3C-SiC (F-43m), Mn on C's site, charge +2, 3 unpaired electrons, Mn relaxed off the site, like an interstitial beside a vacancy, no free-carrier scattering, 1e20 defects/cm³
functional: r2SCAN + T-matrix and Boltzmann transport
remark: this method missed its lab check on dopants that give free carriers; the defect's scattering is probably a little low; leaves out scattering by the defect's spin or reorientation; may not be converged in the phonon mesh
lattice thermal conductivity suppression (1 − κL/κL,0) at room temperature: 65 %
1/κ_defective − 1/κ_pristine at room temperature: 3.7 m K/kW

GaAs, Au_Ga, [defect] = 1×10²⁰ cm⁻³, q = -2, ignoring scattering from mobile carriers
functional: PBEsol (partly with r2SCAN force constants) + T-matrix and Boltzmann transport
remark: the same calculation in r2SCAN missed its lab check on dopants that give free carriers; the defect's scattering is probably a little low; from a small supercell, whose images affect the defect strongly
lattice thermal conductivity suppression (1 − κL/κL,0) at room temperature: 47 %
1/κ_defective − 1/κ_pristine at room temperature: 25 m K/kW

BN (F-43m), As on B's site, charge +2, no free-carrier scattering, 1e20 defects/cm³
functional: PBEsol (partly with r2SCAN force constants) + T-matrix and Boltzmann transport
remark: the same calculation in r2SCAN missed its lab check on dopants that give free carriers; the defect's scattering is probably a little low; from a small supercell, whose images affect the defect strongly
lattice thermal conductivity suppression (1 − κL/κL,0) at room temperature: 59 %
1/κ_defective − 1/κ_pristine at room temperature: 1.7 m K/kW

zinc-blende GeSi (F4̄3m, #216), Co_Ge, ordered approximant, net defect charge -1 e, 1×10²⁶ defects/m³, e-ph scattering omitted
functional: r2SCAN + T-matrix and Boltzmann transport
remark: this method missed its lab check on dopants that give free carriers; rough, as its electronic state depends on the k-points; the real, disordered material conducts heat much less well; rough, as its distortion may be an artifact of one k-point
lattice thermal conductivity suppression (1 − κL/κL,0) at room temperature: 73 %
1/κ_defective − 1/κ_pristine at room temperature: 22 m K/kW

C (Fd3̄m, #227), V_C, [defect] = 1×10²⁰ cm⁻³, q = +2, ignoring scattering from mobile carriers
functional: PBEsol (partly with r2SCAN force constants) + T-matrix and Boltzmann transport
remark: the same calculation in r2SCAN missed its lab check on dopants that give free carriers; from a small supercell, whose images affect the defect strongly; a lower structure may have been missed; this charge state may not be the stable one
lattice thermal conductivity suppression (1 − κL/κL,0) at room temperature: 72 %
1/κ_defective − 1/κ_pristine at room temperature: 1.1 m K/kW

monoclinic HfO2 (P21/c), interstitial Ni, charge +2, no free-carrier scattering, 1e20 defects/cm³, averaged over directions
functional: PBEsol (partly with r2SCAN force constants) + T-matrix and Boltzmann transport
remark: the same calculation in r2SCAN missed its lab check on dopants that give free carriers; the defect's scattering is probably a little low; the host's anharmonic force constants fit less well than usual
lattice thermal conductivity suppression (1 − κL/κL,0) at room temperature: 14 %
1/κ_defective − 1/κ_pristine at room temperature: 12 m K/kW

ZnInGaO₄ (R3m, #160), La_Zn, ordered host, defect charge +1, defect density 1E20/cm³, carrier scattering of phonons omitted, direction-averaged
functional: PBEsol (partly with r2SCAN force constants) + T-matrix and Boltzmann transport
remark: the same calculation in r2SCAN missed its lab check on dopants that give free carriers; the defect's scattering is probably a little low; the real, disordered material conducts heat much less well; probably a little high, from the phonon mesh
lattice thermal conductivity suppression (1 − κL/κL,0) at room temperature: 40 %
1/κ_defective − 1/κ_pristine at room temperature: 28 m K/kW

AlSb, Te_Sb, [defect] = 1×10²⁰ cm⁻³, q = +1, ignoring scattering from mobile carriers
functional: HSE06 (partly with r2SCAN force constants) + T-matrix and Boltzmann transport
remark: the same calculation in r2SCAN missed its lab check on dopants that give free carriers; the defect's scattering is probably a little low
lattice thermal conductivity suppression (1 − κL/κL,0) at room temperature: 15 %
1/κ_defective − 1/κ_pristine at room temperature: 2.5 m K/kW

β-Ga₂O₃, V_O, O_3c site (two Ga_tet neighbors), charge 0, 1E20 defects/cc, directional avg.
functional: r2SCAN + T-matrix and Boltzmann transport
remark: this method missed its lab check; probably a little high, from the phonon mesh; a lower structure may have been missed; this charge state may not be the stable one
lattice thermal conductivity suppression (1 − κL/κL,0) at room temperature: 11 %
1/κ_defective − 1/κ_pristine at room temperature: 6.5 m K/kW

wurtzite AlN (P63mc), vacancy on N's site, charge +3, no free-carrier scattering, 1e20 defects/cm³, averaged over directions
functional: HSE06 (partly with r2SCAN force constants) + T-matrix and Boltzmann transport
remark: the same calculation in r2SCAN missed its lab check on dopants that give free carriers; the defect's scattering is probably a little low; a lower structure may have been missed; this charge state may not be the stable one
lattice thermal conductivity suppression (1 − κL/κL,0) at room temperature: 59 %
1/κ_defective − 1/κ_pristine at room temperature: 4.2 m K/kW

Si, Naᵢ, [defect] = 1×10²⁰ cm⁻³, q = +1, ignoring scattering from mobile carriers
functional: PBEsol (partly with r2SCAN force constants) + T-matrix and Boltzmann transport
remark: the same calculation in r2SCAN missed its lab check on dopants that give free carriers
lattice thermal conductivity suppression (1 − κL/κL,0) at room temperature: 28 %
1/κ_defective − 1/κ_pristine at room temperature: 3.0 m K/kW

α-Al₂O₃ (R3̄c, #167), P_O, charge state +5, off-site P (interstitial–vacancy-like), free-carrier scattering neglected, defect concentration 1×10²⁰ cm⁻³, directionally averaged
functional: PBEsol (partly with r2SCAN force constants) + T-matrix and Boltzmann transport
remark: the same calculation in r2SCAN missed its lab check on dopants that give free carriers; the defect's scattering is probably a little low
lattice thermal conductivity suppression (1 − κL/κL,0) at room temperature: 40 %
1/κ_defective − 1/κ_pristine at room temperature: 18 m K/kW